Simulation summary

CuAu₄Ge (C2/m, monoclinic); DFT (r2SCAN); formation energy from the elements: 0.08 eV per atom
WCrIr₆ (P6̄m2, hexagonal); DFT (r2SCAN); formation energy from the elements: -0.29 eV per atom
BaPtAuAs₂ (P4/nmm, tetragonal); DFT (r2SCAN); formation energy from the elements: -0.80 eV per atom
Rb₃Y₃NpTe₈ (R3̄m, rhombohedral); r²SCAN+rVV10; formation energy from the elements: -1.52 eV per atom
LiNb₈O₁₄ (Pbam, orthorhombic); DFT (r2SCAN); formation energy from the elements: -2.62 eV per atom
LaRhSb₂ (P4/nmm, tetragonal); r²SCAN+rVV10; formation energy from the elements: -0.96 eV per atom
InTiI₄ (C2/m, monoclinic); r²SCAN+U+rVV10; formation energy from the elements: -0.77 eV per atom
CsTl(SeO₄)₂ (R3̄, rhombohedral); DFT (r2SCAN); formation energy from the elements: -0.98 eV per atom
KCa₂NpBr₈ (P2/m, monoclinic); r²SCAN+rVV10; formation energy from the elements: -2.08 eV per atom
RaHCl (P4/nmm, tetragonal); r²SCAN+rVV10; formation energy from the elements: -1.83 eV per atom
C6H3ClN2O4 (P212121); r²SCAN+rVV10; formation energy from the elements: -0.09 eV per atom
K₂Tl₁₂O₇ (P3̄, trigonal); r²SCAN+rVV10; formation energy from the elements: -0.81 eV per atom
C3H10N9NaO5 (Pc); r²SCAN+rVV10; formation energy from the elements: -0.45 eV per atom
SrCaAuAl (Amm2); DFT (r2SCAN); formation energy from the elements: -0.51 eV per atom
MnSn₂TeO₈ (Cmmm, orthorhombic); r²SCAN+U; formation energy from the elements: -1.71 eV per atom
K₂Sn(OH)₆ (R3̄, rhombohedral); DFT (r2SCAN); formation energy from the elements: -1.45 eV per atom
CoPt₃ (P4/mmm, tetragonal); DFT (r2SCAN); formation energy from the elements: -0.11 eV per atom
Hf₃ZrPd₁₂ (P4/mmm, tetragonal); DFT (r2SCAN); formation energy from the elements: -0.85 eV per atom
Cu2ScSe3 (C2/m); DFT (r2SCAN); formation energy from the elements: -0.89 eV per atom
C₄H₃₂N₂O₂₀P₄Zn (P1̄, triclinic); r²SCAN+rVV10; formation energy from the elements: -1.10 eV per atom
AsP (R-3m); r²SCAN+rVV10; formation energy from the elements: 0.05 eV per atom
W₈Cr (I4/mmm, tetragonal); DFT (r2SCAN); formation energy from the elements: 0.07 eV per atom
C₈H₁₂FeN₂O₄S (Pmc2₁, orthorhombic); r²SCAN+rVV10; formation energy from the elements: -0.42 eV per atom
TaNb₃Mo (Cm, monoclinic); DFT (r2SCAN); formation energy from the elements: -0.04 eV per atom
Rb₂TlAgCl₆ (P2₁/c, monoclinic); r²SCAN+rVV10; formation energy from the elements: -1.50 eV per atom
BaYMnS4 (P-1); DFT (r2SCAN); formation energy from the elements: -1.84 eV per atom
Ba6PdIn (C2/m); r²SCAN+rVV10; formation energy from the elements: -0.23 eV per atom
C30H40N2O2S4 (P-1); r²SCAN+rVV10; formation energy from the elements: -0.13 eV per atom
CaCo₂Si (R3̄m, rhombohedral); DFT (r2SCAN); formation energy from the elements: -0.32 eV per atom
Rb2UO2Cl4 (C2/m); r²SCAN+rVV10; formation energy from the elements: -2.56 eV per atom
Na₂GeSe₃ (P2₁/c, monoclinic); r²SCAN+rVV10; formation energy from the elements: -0.89 eV per atom
Rb₄CmF₁₀ (P1̄, triclinic); DFT (r2SCAN); formation energy from the elements: -2.80 eV per atom